First-principles data

Li4GaAl3Te4Se4 (space group #1) was studied in an optimally tuned hybrid with spin-orbit coupling, where its computed E_gap equals 3.44 eV.

Within r²SCAN, the (100) surface of PtGe3O8 (space group C2/m) is found to have a specific surface energy of 1.48 J/m².

Within RPBE, the (001) surface of MnN (space group P4/mmm) is found to have a DFT (RPBE) adsorption energy for H* of -0.50 eV, a ΔE_ads(OH) at the RPBE level of -0.94 eV and a ΔE_H* − ΔE_OH* from RPBE of 0.44 eV.

Ag3Po2 (space group #71) was studied in r²SCAN, where its ΔHf equals 0.08 eV atom⁻¹.

Within GGA-PBEsol, Mg8Hf3BiN2 (space group #164) is found to have an atomic volume of 19.8 Å3/atom.

Within r²SCANh, NaSr3GeSe3 (space group #217) is found to have a computed E_gap of 2.12 eV.

Cu15Zn8InGe8S32 (space group #81) was studied in r²SCANh, where its atomic volume equals 19.0 Å3/atom.

MoCr3Ge4 (space group R3) was studied in GGA-PBEsol, where its net magnetic moment μ equals 0.39 μB per atom.

Within r²SCAN, ScTaC2 (space group #166) is found to have an incompressibility of 244 GPa.

Pb4ScNb3O13 (space group #160) was studied in r²SCAN, where its ΔHf equals -2.46 eV atom⁻¹.

Within r²SCAN+rVV10, Li2Hg3Cd6SnTe4Se8 (space group #81) is found to have an atomic volume of 29.6 Å3/atom.

Within r²SCAN+rVV10, LiHgZn7GaSe2S8 (space group #4) is found to have an atomic volume of 20.6 Å3/atom.

Within the study of a defect (r²SCAN, against HSE06's band edges, with one trapped carrier's self-interaction removed), the point defect Li_Zn in Zn2SnS4 (space group #82) is found to have a formation energy of the defect with the Fermi level at mid-gap, under growth conditions that favour it of 0.43 eV.

Within r²SCAN+rVV10, Sn3O4 (space group #60) is found to have a volumetric mass density of 6.23 g/cm³, an energy relative to competing phases of 31 meV atom⁻¹ and a cohesion energy of 4.76 eV atom⁻¹.

Cs2MgTe2 (space group #72) was studied in the study of doping limits (r²SCAN, against HSE06's band edges), where its p-type Fermi-level pinning energy above the valence-band maximum equals -0.03 eV.

Ag3Si8H8I3 (space group P321) was studied in r²SCAN (remark: with spin-orbit coupling), where its energy relative to competing phases equals 71 meV atom⁻¹.